Simulation summary

optB88-vdW//rev-vdW-DF2 run on detachment of trimethylenemethane from Ru(tmm)(CO) to form Ru(CO) on Ru(0001) (reactant and both products adsorbed), tmm: trimethylenemethane (remark: the same calculation in rev-vdW-DF2 missed its lab check; close to its periodic image, so may depend on the cell's size) finished: activation barrier relative to the adsorbed reactant = 0.64 eV
transition-state theory on r²SCAN+rVV10 run on amorphous SiO2 with 4.1×10¹⁴ OH/cm², (ethylcyclopentadienyl)(pyrrolyl)ruthenium adsorbed on a full inhibitor layer of bis(dimethylamino)dimethylsilane (bound by SiMe2(NMe2)2 + H* → SiC4H12N* + C2H7N; 2.1 per nm²), less one molecule per cell,, A = 1.45 nm², P = 10 Pa (remark: not checked against measurements; one patch of a glass that a learned potential made; the reference layer relaxed to a lower form; the slab has a lower form; with estimated vibrations) finished: log10 of the equilibrium fractional coverage by the intact molecule at 250 °C, ignoring reactions = -5.0
r²SCAN on HSE06 geometries run on diamond cubic Si (Fd-3m), As on Si's site next to interstitial C, charge 0, spin 1/2, about Cs symmetry, nucleus: C with 2 Si at 1.85 to 1.86 Å and 1 As at 1.90 Å, part of the defect and with the most spin (remark: sensitive to the k-mesh) finished: site spin magnetisation (Voronoi-cell integration) = 0.613 electrons
HSE06 (partly with r²SCAN force constants) + T-matrix and Boltzmann transport run on beta-Ga2O3 (C2/m), As on O's site, threefold (two tetrahedral Ga neighbors) O site, charge +1, no free-carrier scattering, 1e20 defects/cm³, averaged over directions (remark: the same calculation in r2SCAN missed its lab check on dopants that give free carriers) finished: lattice thermal conductivity at 300 K with defect scattering from the mass difference only = 15.4 W/m-K
transition-state theory on HSE06-D3(BJ)//r²SCAN+rVV10 with a CCSD(T) cluster correction run on β-Si3N4(0001) (F: 6.0 nm⁻², NH: 6.0 nm⁻²), etch step (*N)2(*NH)SiF + HF(g) → (*N)2SiF2···*NH2 (HF adding across the Si-N back bond (to *NH)), simulation box with 1.50 nm² in-plane area (remark: r2SCAN+rVV10 missed its lab check on barriers) finished: log10 of the rate of passage through the TS in s⁻¹ per free site from the gas-phase reactant at 1 Torr and 25 °C = -18.2, log10 of the rate of passage through the TS in s⁻¹ per free site from the gas-phase reactant at 1 Torr and 250 °C = -9.4, log10 of the rate of passage through the TS in s⁻¹ per free site from the gas-phase reactant at 1 Torr and 600 °C = -4.7, log10(k/s⁻¹) for barrier crossing from the adsorbed state at 25 °C = -11.6
r2SCAN run on N2OSi2 (Cmc2_1), Si vacancy, spin-polarized, total moment 1 μB at charge state -3 and 0 μB at charge state -4 (remark: an unsure charge correction; such energies were too low in their lab check) finished: vertical optical emission energy, conduction band to defect, charge -3 before capture = 0.86 eV, vertical photoionization energy for electron emission from charge state -4 = 2.50 eV, vertical emission energy for radiative hole capture at charge state -4 = 3.13 eV, Franck-Condon photoionization energy for hole release from charge -3 = 4.77 eV
HSE06 ΔSCF run on HfSiO4 on Si(001), O atom (bonded to 2 Si at 1.60 Å with an angle of 161°; 6.9 Å into the amorphous HfSiO4 from the interface) in a stack (remark: atoms' shifts narrowly missed their lab check; one small model of the interface) finished: core-level shift (CLS) of O 1s from its mean binding energy at interior sites of the amorphous HfSiO4 = 0.87 eV
B2GP-PLYP-D3(BJ)//ωB97X-D3(BJ) run on the gas-phase dissociative ionization e⁻ + SiI(OMe)3 → Si(OMe)3⁺ + I + 2 e⁻ (remark: not checked against measurements) finished: thermochemical threshold at 0 K = 9.58 eV
r2SCAN run on 4H-CSi, pair made of a substitutional vanadium impurity at the Si site and interstitial C, 4H polytype, charge -1, C3v symmetry, atom: the defect's C, with 1 C and 1 V as neighbours finished: C–C–V bond angle = 180 °
LDA run on strontium-doped wurtzite ZnO (4.17% of cation sites), zero external stress, single Zn46Sr2O48 SQS cell, concerted ferroelectric switching via layered hexagonal geometry (remark: not checked against measurements) finished: ferroelectric switching barrier = 129.3 meV per formula unit, relative energy of the reversed state (initial state = 0, dopants not redistributed) = 0.0 meV per formula unit, spontaneous polarisation along c, taken as half the switched charge = 85.9 μC/cm2
PBE0-D3(BJ)//ωB97X-D3(BJ) run on the gas-phase ion-pair formation e⁻ + SiH2(NHMe2) → SiH2⁻ + HNMe2⁺ + e⁻ (remark: not checked against measurements) finished: thermochemical threshold at 0 K = 8.31 eV
transition-state theory on RPBE-D3(0) on r²SCAN+rVV10 geometries run on NH3/h-BN (single molecule, free-standing monolayer, vacancy of one N and its three neighbours, 6 rim atoms replaced by O) (remark: not checked against measurements; rough, by a factor of ten or more; no tunnelling) finished: common logarithm of the passage rate in s⁻¹ through one opening from gas at 1 bar and 25 °C = -17.5, common logarithm of the passage rate in s⁻¹ through one opening from gas at 1 bar and 400 °C = -5.2
scalar-relativistic r²SCAN run on pair of neutral Mn atoms in vacuum, lowest-energy state found, ratio of the interatomic potential to the unscreened nuclear repulsion (remark: not checked against measurements) finished: screening function of the repulsive pair potential at 0.5 Å = 0.0597, screening function of the repulsive pair potential at 0.6 Å = 0.0358, screening function of the repulsive pair potential at 0.7 Å = 0.0221, screening function of the repulsive pair potential at 0.8 Å = 0.0142, screening function of the repulsive pair potential at 0.9 Å = 0.00920, screening function of the repulsive pair potential at 1 Å = 0.00584
RPBE//r²SCAN+rVV10 run on otherwise H-saturated Si(001)(2×1), reaction SiHCl(g) → SiHCl* (addition to dangling bonds; the Si atom bridges the two sites) at the two atoms of one dimer (bare Ge and bare Ge), slab model with a 2.36 nm² lateral cell (remark: r2SCAN+rVV10 missed its lab check on barriers; a barrierless path may exist; other bonds change too) finished: reverse activation barrier Ea(rev) = 0.06 eV
B2GP-PLYP-D3(BJ)//ωB97X-D3(BJ) run on dissociative electron attachment to gas-phase MgF(OH) yielding Mg(OH)⁻ + F (remark: not checked against measurements) finished: thermochemical threshold at 0 K = 4.93 eV
DD-RSH-CAM run on AsIn4P3 (P-43m), interstitial Mo atom, ordered alloy finished: Mo–P nearest-neighbour bond length for charge +3 = 2.75 Å, Mo–P nearest-neighbour bond length for charge +2 = 2.70 Å, Mo–P nearest-neighbour bond length for charge +1 = 2.76 Å, Mo–P nearest-neighbour bond length for charge 0 = 2.49 Å